Within PBEsol, wurtzite ZnSe (P6_3mc, no. 186) (+0.5% axial strain in the [11-20] direction) (remark: doubtful) is found to have a ⟨ε∞⟩ of 7.247 and a static refractive index n(0) averaged over directions of 2.692. Measurements on unstrained ZnSe (F-43m) find an electronic permittivity of 6.1 (300 K) and a refractive index of 2.41 (mid-infrared).

Na3InP2 (Ibam, no. 72) (under biaxial strain of -2% in the (001) plane) was studied in PBEsol (remark: doubtful), where its ⟨ε∞⟩ equals 8.015 and its static refractive index n(0) averaged over directions equals 2.831.

Within LDA, LiMgH3 (R3c, no. 161) is found to have a ⟨ε∞⟩ of 4.214, a static refractive index n(0) averaged over directions of 2.053 and a refractive index difference ne − no of 0.016.

Ca2Bi2O7 (C2/m, no. 12) (at the lattice parameters of Ca2V2O7) was studied in r2SCAN (remark: doubtful), where its ⟨ε∞⟩ equals 4.561 and its static refractive index n(0) averaged over directions equals 2.136.

Within PBEsol, K2AuLiS2 (C2/m) is found to have a ⟨ε∞⟩ of 3.740 and a static refractive index n(0) averaged over directions of 1.934.

Within PBEsol, CsBeBrCl2 (Cc, no. 9) is found to have a ⟨ε∞⟩ of 2.689 and a static refractive index n(0) averaged over directions of 1.640.

CsRbPdH4 (P-4n2, no. 118) was studied in PBEsol, where its ⟨ε∞⟩ equals 2.980, its static refractive index n(0) averaged over directions equals 1.726 and its refractive index difference ne − no equals 0.025.

LiGaSTe (I2_12_12_1, no. 24) was studied in PBEsol, where its ⟨ε∞⟩ equals 6.656 and its static refractive index n(0) averaged over directions equals 2.580.

Within r²SCAN+D3(BJ), Rb2Sc2F4BrCl3 (I4mm, no. 107) is found to have a ⟨ε∞⟩ of 2.631, a static refractive index n(0) averaged over directions of 1.622 and a refractive index difference ne − no of 0.140.

Rb2SiGeH6 (Pm, no. 6) was studied in N12, where its ⟨ε∞⟩ equals 3.377 and its static refractive index n(0) averaged over directions equals 1.838.

Within LDA, Li2HgBr4 (I-42m) (at 1.5 GPa) is found to have a ⟨ε∞⟩ of 3.916, a static refractive index n(0) averaged over directions of 1.979 and a refractive index difference ne − no of -0.028.

ScAlF6 (R-3, no. 148) was studied in PBEsol, where its ⟨ε∞⟩ equals 2.095, its static refractive index n(0) averaged over directions equals 1.447 and its refractive index difference ne − no equals 0.000.